Computed values

Compound & Space group & Method & Result \\
\hline
GdBi$_2$O$_4$At & #123 & DFT-r2SCAN & mean Bader effective charge Q$_B$ of Gd 2.21 e; mean Bader effective charge Q$_B$ of Bi 1.80 e; mean Bader effective charge Q$_B$ of O -1.31 e; mean Bader effective charge Q$_B$ of At -0.58 e \\
Ba-Ag compound BaAg$_5$ & #216 & DFT-r2SCAN & mean Bader effective charge Q$_B$ of Ba 1.22 e; mean Bader effective charge Q$_B$ of Ag -0.24 e \\
C$_4$H$_8$AsOPS$_2$ & #2 & r2SCAN+rVV10 & effective mass m$_n$* for electrons 4° away from [1$\bar{1}$0] 0.71 m_e; effective mass m$_n$* for electrons 6° away from [110] 2.7 m_e; electron m* at 4° relative to the a–b plane normal 4.5 m_e \\
(VO)2F4·3H2O & C2/c & r2SCAN+U+rVV10 & pressure coefficient of the band gap dE_g/dP -9.5 meV/GPa; calculated band gap volume deformation potential 0.34 eV; calculated a$_V$ (lowest direct gap) 0.21 eV; normalized volume derivative of the magnetic moment, (V/M)(dM/dV) 0.12; bulk modulus under hydrostatic loading 36.0 GPa \\
NiRu4P3 & P63mc & DFT-r2SCAN & color coordinate L* 75; CIELAB red-green coordinate a* 0.00; colour coordinate b* 0.00; metric chroma C*$_{ab}$ 0.00 \\
C$_6$H$_{18}$AsO$_6$P$_3$S$_6$ & #2 & r2SCAN+rVV10 & carbon 2p occupation number per atom 3.0; centroid of the occupied C 2p PDOS (E$_{VBM}$ = 0) -5.53 eV; hydrogen 1s occupation number per atom 0.6; centroid of the occupied H 1s PDOS (E$_{VBM}$ = 0) -4.90 eV; arsenic 4s occupation number per atom 1.9; centroid of the occupied As 4s PDOS (E$_{VBM}$ = 0) -9.00 eV \\
Sc$_8$C$_3$S$_4$F & #166 & DFT-r2SCAN & elastic shear modulus 88.2 GPa; E 213 GPa; Poisson's ratio 0.20; calculated density 3.70 g/cm³; bulk modulus under hydrostatic loading 120 GPa; elastic anisotropy (universal index) 0.04 \\
Sc8CoZn3 & P63mc & DFT-r2SCAN & reflectivity (450 nm) 51 %; reflectivity (550 nm) 49 %; reflectivity (633 nm) 53 %; reflectivity (650 nm) 53 % \\